crystal	symmetry	case	theory	remark	result
corundum-type Ga<sub>2</sub>O<sub>3</sub>	-	Zn<sub>Ga</sub>, defect charge +1, spin moment 2 μ<sub>B</sub>, concentration 1·10²⁰ cm⁻³, neglecting scattering by free electrons and holes	PBEsol (partly with r2SCAN force constants) + T-matrix and Boltzmann transport	the same calculation in r2SCAN missed its lab check on dopants that give free carriers; the defect's scattering is probably a little low; leaves out scattering by the defect's spin or reorientation; the change in the bonds probably reaches beyond the atoms calculated; sensitive to a small gap between the defect's levels	lattice thermal conductivity at 300 K (perpendicular to c) 14.0 W/(m K); lattice thermal conductivity at 300 K (along c) 14.3 W/(m K)
reaction 2 Ni(EtCp)2(g) + 54 Al(CH3)2Cl(g) → Ni2Al3(s) + 24 AlH(CH3)2(g) + 27 Al(CH3)Cl2(g) + 18 C2H2(g) + 25 CH3(g)	-	-	ωB97M(2) with measured sublimation enthalpies and rev-vdW-DF2's formation energy of the solid	the same calculation in ωB97M-V missed its lab check	reaction enthalpy at 298 K 98.73 eV
Co	P6<sub>3</sub>/mmc	free-standing 1.34 nm diameter [0001] nanowire, 54 atoms per unit cell, T = 300 K, transport along the wire axis	PBEsol	not checked against measurements; a lower magnetic state may have been missed; the k-mesh may miscount a channel	ballistic conductance 17.7 G₀; ballistic conductance per cross-sectional area 0.973 ×10¹⁵ S/m²; ratio to the bulk's ballistic conductance per area 0.702; ratio to the bulk's conductivity (at the same constant relaxation time) 0.655; share of the ballistic conductance in the majority spin channel 36 %
fluorine in-diffusion at Ru(10-10)	-	1.4 F nm⁻², initial state: lowest-energy site ≤ 2.15 Å deep, final state: lowest-energy site 2.15–4.3 Å deep	r2SCAN+rVV10 + harmonic transition-state theory on rescaled rev-vdW-DF2 geometries and vibrations	not checked against measurements; a host atom moved far off its site	log10 of the rate constant in s⁻¹ (200 °C) -14.3; log10 of the rate constant in s⁻¹ (300 °C) -9.7; log10 of the rate constant in s⁻¹ (400 °C) -6.4